Computed values

## monoclinic Ag3Al (No. 15), Pd replacing Ag (PdAg) (next to 8 Ag and 4 Al), substituted fraction x = 1/24
DFT-r2SCAN results
lattice constant a: 10.02 Å
lattice constant b: 5.642 Å
lattice constant c: 5.069 Å
mean distance from the doped site to its 12 nearest neighbours: 2.849 Å
change in volume per atom: -0.612 %

## trigonal ScIn2AlN4 (No. 156)
DFT-r2SCAN results
lattice constant a: 3.438 Å
lattice constant c: 10.96 Å

## Bi2O2Te (I4/mmm), Ga substituting for Bi, 1 in 10
DFT-PBEsol results
lattice constant a: 3.950 Å
lattice constant c: 12.62 Å
mean distance from the doped site to its 4 nearest neighbours: 1.912 Å
change in volume per atom: -0.901 %

## Ca2Zn3Ge (Pmc21)
DFT-PBEsol results
lattice constant a: 4.372 Å
lattice constant b: 7.673 Å
lattice constant c: 7.119 Å
density: 4.852 g/cm³
mean distance to the nearest neighbour: 2.720 Å
shortest distance between two atoms: 2.549 Å

## tetragonal TaPd5Al (No. 123), Nb replacing Ta (NbTa), substituted fraction x = 1/4
DFT-r2SCAN results
lattice constant a: 3.985 Å
lattice constant c: 6.869 Å
mean distance from the doped site to its 12 nearest neighbours: 2.785 Å
change in volume per atom: 0.038 %

## D019 Ti3Sn (No. 194), Ag replacing Sn (AgSn), with 8.33% silver
DFT-r2SCAN results
lattice constant a: 5.875 Å
lattice constant c: 4.754 Å
mean distance from the doped site to its 12 nearest neighbours: 2.922 Å
change in volume per atom: -0.385 %

## CaI2, atomically thin sheet
DFT-HSE06 results
lattice constant a: 4.536 Å
height between the outermost atoms: 3.502 Å

## monoclinic GdCoC2 (No. 9)
DFT-PBEsol results
lattice constant a: 5.177 Å
lattice constant b: 5.181 Å
lattice constant c: 7.246 Å
density: 8.355 g/cm³
mean distance to the nearest neighbour: 1.816 Å
β of the conventional cell: 100.7 °